DFT results

Task: estimate the r2SCAN+D3(BJ)-ATM result for orthorhombic AuFrSe in No. 63.
Answer: static dielectric constant ε0 7